Calculated properties

formula & symmetry & case & functional & remark & result \\
\hline
orthorhombic Bi4Ga4CdPd & C222 & pressure: 4.5 GPa & DFT-PBE & - & density of states within about 0.2 eV of the Fermi energy 0.443 states/eV per atom \\
FeCo3Ni & Cm & -2.25% biaxial strain in the (001) plane, other dimensions held & DFT-PBEsol & - & density of states within about 0.2 eV of the Fermi energy 1.037 states/eV per atom; spin polarization P close to the Fermi level -53.95 %; maximum spin magnetic moment on a single atom 2.383 μB; average in-plane stress (tensile positive) -13.70 GPa \\
monoclinic FeMnB8 & P2/m & - & rSCAN & - & density of states within about 0.2 eV of the Fermi energy 0.157 states/eV per atom; spin polarization P close to the Fermi level -23.26 %; maximum spin magnetic moment on a single atom 0.698 μB \\
TaWTe4 & - & sheet & DFT-PBEsol & - & density of states within about 0.2 eV of the Fermi energy 0.672 states/eV per atom \\
cubic Si4Ge3C & P-43m & - & DFT-PBE & doubtful & density of states within about 0.2 eV of the Fermi energy 0.051 states/eV per atom \\
monoclinic MoWSi4 & C2/m & (001) biaxial strain, ε∥ = -4.5%, ε⊥ = 0 & DFT-PBEsol & - & density of states within about 0.2 eV of the Fermi energy 0.089 states/eV per atom; energy relative to the unstrained structure 111.8 meV/atom; average in-plane stress (tensile positive) -33.02 GPa \\
orthorhombic Al2Au3Co3 & Fmmm & - & optB86b-vdW & - & density of states within about 0.2 eV of the Fermi energy 0.857 states/eV per atom; spin polarization P close to the Fermi level -72.47 %; maximum spin magnetic moment on a single atom 1.150 μB \\
trigonal BaGeCO & P3m1 & - & DFT-PBEsol & - & density of states within about 0.2 eV of the Fermi energy 0.850 states/eV per atom; average Fermi velocity 2.407 10⁵ m/s \\